First-principles data

1. Ag4Au4In (I4/mmm): r2SCAN mean Bader atomic volume of silver 16.5 Å³, mean Bader atomic volume of gold 19.4 Å³, mean Bader atomic volume of indium 16.6 Å³
2. CaCrF5 (C2/c): r2SCAN+U mean Bader atomic volume of calcium 11.6 Å³, mean Bader atomic volume of chromium 7.5 Å³, mean Bader atomic volume of fluorine 15.8 Å³
3. UIrSi (Pnma): r2SCAN mean Bader atomic volume of uranium 18.9 Å³, mean Bader atomic volume of iridium 21.9 Å³, mean Bader atomic volume of silicon 14.2 Å³
4. Cs4La3BiS8 (R-3m): r2SCAN+rVV10 mean Bader atomic volume of cesium 37.3 Å³, mean Bader atomic volume of lanthanum 21.6 Å³, mean Bader atomic volume of bismuth 23.1 Å³, mean Bader atomic volume of sulfur 33.9 Å³
5. Cu2InGe (P2_1/m): r2SCAN mean Bader atomic volume of copper 14.0 Å³, mean Bader atomic volume of indium 20.4 Å³, mean Bader atomic volume of germanium 17.8 Å³
6. SrCaCu3 (Cmcm): r2SCAN mean Bader atomic volume of strontium 19.6 Å³, mean Bader atomic volume of calcium 16.5 Å³, mean Bader atomic volume of copper 25.7 Å³
7. BaIr2In3 (Cmcm): r2SCAN mean Bader atomic volume of barium 28.2 Å³, mean Bader atomic volume of iridium 24.8 Å³, mean Bader atomic volume of indium 21.2 Å³
8. C15H21BrO2 (P2_1): r2SCAN+rVV10 mean Bader atomic volume of carbon 8.7 Å³, mean Bader atomic volume of hydrogen 5.9 Å³, mean Bader atomic volume of oxygen 15.9 Å³, mean Bader atomic volume of bromine 37.6 Å³
9. Tl2PbCl8 (C2/m): r2SCAN+rVV10 mean Bader atomic volume of thallium 20.5 Å³, mean Bader atomic volume of lead 24.5 Å³, mean Bader atomic volume of chlorine 30.2 Å³
10. TaNb4Rh5 (P4/mmm): r2SCAN mean Bader atomic volume of tantalum 13.6 Å³, mean Bader atomic volume of niobium 13.6 Å³, mean Bader atomic volume of rhodium 17.6 Å³
11. Sr2PdGa3Al4 (P-4m2): r2SCAN mean Bader atomic volume of strontium 19.0 Å³, mean Bader atomic volume of palladium 28.1 Å³, mean Bader atomic volume of gallium 29.0 Å³, mean Bader atomic volume of aluminum 13.6 Å³
12. Cs4PoO4 (P-1): r2SCAN+rVV10 mean Bader atomic volume of cesium 34.5 Å³, mean Bader atomic volume of polonium 23.5 Å³, mean Bader atomic volume of oxygen 17.9 Å³